Calculated properties

Formula	Space group	Method	Cd2ZnTe3–Hg2ZnTe3 mixing energy (Cc endmembers as reference) [meV atom⁻¹]
CdHgZnTe3	P1	GGA-PBEsol	1.574